Calculated properties

Calculations on AlP (F-43m) with a substitutional zinc concentration of 1.5×10²¹ cm⁻³ (6.25% of the aluminum sublattice) (periodic array of neutral dopants, at the undoped r2SCAN lattice, no spin-orbit coupling) with LAK on r2SCAN geometries (remark: not checked against measurements) yield an εv − εF of 0.170 eV and a conduction band minimum relative to the Fermi level of 2.494 eV.

Calculations on InSb (F-43m) at a substitutional Si doping level of 9.0×10²⁰ cm⁻³ (Sb-site dopant fraction x = 6.25%) (periodic array of neutral dopants, at the undoped r2SCAN+rVV10 lattice, no spin-orbit coupling) with LAK on r2SCAN geometries (remark: not checked against measurements) yield a Fermi level position below the valence band maximum of the undoped host at the same hole concentration with a jellium background of 0.303 eV.

Calculations on BP (F-43m) with a substitutional beryllium concentration of 1.3×10²¹ cm⁻³ (3.12% of the boron sublattice) (periodic array of neutral dopants, at the undoped r2SCAN lattice, no spin-orbit coupling) with HSE06 on r2SCAN geometries (remark: not checked against measurements) yield an εv − εF of 0.347 eV and a conduction band minimum relative to the Fermi level of 2.199 eV.

With TASK on r2SCAN geometries, we obtain for AlAs (F-43m) with a substitutional beryllium concentration of 1.4×10²¹ cm⁻³ (6.25% of the aluminum sublattice) (periodic array of neutral dopants, at the undoped r2SCAN lattice, no spin-orbit coupling) (remark: not checked against measurements) a depth of EF below the valence-band edge for rigid undoped-host bands with the same hole count of 0.232 eV and a g(EF) of the undoped host in the rigid-band model at equal hole concentration of 8.8e+21 per eV per cm³.

Calculations on InSb (F-43m) with Cd on 1.56% of the In sites (2.3×10²⁰ cm⁻³) (periodic array of neutral dopants, at the undoped r2SCAN+rVV10 lattice, no spin-orbit coupling) with TASK on r2SCAN geometries (remark: not checked against measurements) yield a depth of EF below the valence-band edge for rigid undoped-host bands with the same hole count of 0.134 eV and a g(EF) of the undoped host in the rigid-band model at equal hole concentration of 2.6e+21 per eV per cm³.

With TASK on r2SCAN geometries, we obtain for P-4m2 InAlP2 doped with 1.4×10²¹ cm⁻³ Mg (12.5% of the Al sites) (ordered alloy, periodic array of neutral dopants, at the undoped r2SCAN lattice, no spin-orbit coupling) (remark: not checked against measurements) a Fermi level position below the valence band maximum of the undoped host at the same hole concentration with a jellium background of 0.303 eV.

Calculations on 2H-WS2 (P63/mmc) with a substitutional N_S density of 3.7×10²⁰ cm⁻³ (1% of the S sublattice) (bulk layered crystal, periodic array of neutral dopants, at the undoped r2SCAN+rVV10 lattice, no spin-orbit coupling) with LAK on r2SCAN+rVV10 geometries (remark: not checked against measurements) yield a Fermi level position below the valence band maximum of the undoped host at the same hole concentration with a jellium background of 0.277 eV.

With TASK on r2SCAN geometries, we obtain for P-4m2 InAlP2 doped with 1.4×10²¹ cm⁻³ Cd (12.5% of the In sites) (ordered alloy, periodic array of neutral dopants, at the undoped r2SCAN lattice, no spin-orbit coupling) (remark: not checked against measurements) a depth of EF below the valence-band edge for rigid undoped-host bands with the same hole count of 0.307 eV and a g(EF) of the undoped host in the rigid-band model at equal hole concentration of 9e+21 per eV per cm³.

Calculations on HfS2 (P-3m1) with N on 2.08% of the S sites (6.2×10²⁰ cm⁻³) (bulk layered crystal, periodic array of neutral dopants, at the undoped r2SCAN+rVV10 lattice, no spin-orbit coupling) with r2SCAN on r2SCAN+rVV10 geometries (remark: not checked against measurements) yield an εv − εF of 0.117 eV and a conduction band minimum relative to the Fermi level of 1.596 eV.

Calculations on hexagonal 2H-MoS2 (P63/mmc) with Mo sites 3.12% occupied by V (5.8×10²⁰ dopants/cm³) (bulk layered crystal, periodic array of neutral dopants, at the undoped r2SCAN+rVV10 lattice, no spin-orbit coupling) with LAK on r2SCAN+rVV10 geometries (remark: not checked against measurements) yield a depth of EF below the valence-band edge for rigid undoped-host bands with the same hole count of 0.324 eV and a g(EF) of the undoped host in the rigid-band model at equal hole concentration of 2.9e+21 per eV per cm³.

Calculations on GaAs (F-43m) with Hg on 1.56% of the Ga sites (3.4×10²⁰ cm⁻³) (periodic array of neutral dopants, at the undoped r2SCAN lattice, no spin-orbit coupling) with TASK on r2SCAN geometries (remark: not checked against measurements) yield a Fermi level position below the valence band maximum of the undoped host at the same hole concentration with a jellium background of 0.151 eV.

With LAK on r2SCAN+rVV10 geometries, we obtain for 2H-MoS2 (P63/mmc) with a substitutional Sb_S density of 7.7×10²⁰ cm⁻³ (2.08% of the S sublattice) (bulk layered crystal, periodic array of neutral dopants, at the undoped r2SCAN+rVV10 lattice, no spin-orbit coupling) (remark: not checked against measurements) an εv − εF of 0.348 eV and a conduction band minimum relative to the Fermi level of 1.343 eV.

With TASK on r2SCAN geometries, we obtain for Cd-doped GaAlAs2 (P-4m2, 3.12% of Al sites substituted, 3.4×10²⁰ cm⁻³) (ordered alloy, periodic array of neutral dopants, at the undoped r2SCAN lattice, no spin-orbit coupling) (remark: not checked against measurements) a Fermi level position below the valence band maximum of the undoped host at the same hole concentration with a jellium background of 0.126 eV.

Calculations on GaP (F-43m) with a substitutional silicon concentration of 1.5×10²¹ cm⁻³ (6.25% of the phosphorus sublattice) (periodic array of neutral dopants, at the undoped r2SCAN lattice, no spin-orbit coupling) with LAK on r2SCAN geometries (remark: not checked against measurements) yield an εv − εF of 0.267 eV and a conduction band minimum relative to the Fermi level of 2.302 eV.

With TASK on r2SCAN geometries, we obtain for BAs (F-43m) with Ge on 3.12% of the As sites (1.1×10²¹ cm⁻³) (periodic array of neutral dopants, at the undoped r2SCAN lattice, no spin-orbit coupling) (remark: not checked against measurements) a depth of EF below the valence-band edge for rigid undoped-host bands with the same hole count of 0.440 eV and a g(EF) of the undoped host in the rigid-band model at equal hole concentration of 4.2e+21 per eV per cm³.

Calculations on 1.56 at.% Be-substituted Ge (Fd-3m, impurity density 6.8×10²⁰ cm⁻³) (periodic array of neutral dopants, at the undoped r2SCAN lattice, no spin-orbit coupling, conduction band edge taken at L) with HSE06 on r2SCAN geometries (remark: not checked against measurements) yield a Fermi level position below the valence band maximum of the undoped host at the same hole concentration with a jellium background of 0.495 eV.

Calculations on Tl-doped Si3Ge (P-4m2, 6.25% of Ge sites substituted, 7.5×10²⁰ cm⁻³) (ordered alloy, periodic array of neutral dopants, at the undoped r2SCAN lattice, no spin-orbit coupling) with HSE06 on r2SCAN geometries (remark: not checked against measurements) yield an εv − εF of 0.261 eV and a conduction band minimum relative to the Fermi level of 0.967 eV.

With HSE06 on r2SCAN geometries, we obtain for AlSb (F-43m) with Cd on 3.12% of the Al sites (5.4×10²⁰ cm⁻³) (periodic array of neutral dopants, at the undoped r2SCAN+rVV10 lattice, no spin-orbit coupling) (remark: not checked against measurements) a Fermi level position below the valence band maximum of the undoped host at the same hole concentration with a jellium background of 0.180 eV.

With TASK on r2SCAN geometries, we obtain for AlP (F-43m) with a substitutional beryllium concentration of 1.5×10²¹ cm⁻³ (6.25% of the aluminum sublattice) (periodic array of neutral dopants, at the undoped r2SCAN lattice, no spin-orbit coupling) (remark: not checked against measurements) a Fermi level position below the valence band maximum of the undoped host at the same hole concentration with a jellium background of 0.211 eV.

Calculations on N_S-doped HfS2 (P-3m1) at 1.04% site fraction, 3.1×10²⁰ N/cm³ (bulk layered crystal, periodic array of neutral dopants, at the undoped r2SCAN+rVV10 lattice, no spin-orbit coupling) with LAK on r2SCAN+rVV10 geometries (remark: not checked against measurements) yield a depth of EF below the valence-band edge for rigid undoped-host bands with the same hole count of 0.063 eV and a g(EF) of the undoped host in the rigid-band model at equal hole concentration of 4.7e+21 per eV per cm³.

With LAK on r2SCAN geometries, we obtain for InSb (F-43m) with Mg on 3.12% of the In sites (4.5×10²⁰ cm⁻³) (periodic array of neutral dopants, at the undoped r2SCAN+rVV10 lattice, no spin-orbit coupling) (remark: not checked against measurements) an εv − εF of 0.192 eV and a conduction band minimum relative to the Fermi level of 0.591 eV.

Calculations on BAs (F-43m) at a substitutional Zn doping level of 5.7×10²⁰ cm⁻³ (B-site dopant fraction x = 1.56%) (periodic array of neutral dopants, at the undoped r2SCAN lattice, no spin-orbit coupling) with TASK on r2SCAN geometries (remark: not checked against measurements) yield a depth of EF below the valence-band edge for rigid undoped-host bands with the same hole count of 0.285 eV and a g(EF) of the undoped host in the rigid-band model at equal hole concentration of 3.1e+21 per eV per cm³.

With LAK on r2SCAN geometries, we obtain for BAs (F-43m) at a substitutional Be doping level of 5.7×10²⁰ cm⁻³ (B-site dopant fraction x = 1.56%) (periodic array of neutral dopants, at the undoped r2SCAN lattice, no spin-orbit coupling) (remark: not checked against measurements) a depth of EF below the valence-band edge for rigid undoped-host bands with the same hole count of 0.249 eV and a g(EF) of the undoped host in the rigid-band model at equal hole concentration of 3.6e+21 per eV per cm³.

With DFT (r2SCAN), we obtain for heavily magnesium-doped germanium (Fd-3m, 3.12% of sites substituted, 1.4×10²¹ cm⁻³) (periodic array of neutral dopants, at the undoped r2SCAN lattice, no spin-orbit coupling, conduction band edge taken at L) (remark: not checked against measurements) a Fermi level position below the valence band maximum of the undoped host at the same hole concentration with a jellium background of 0.723 eV.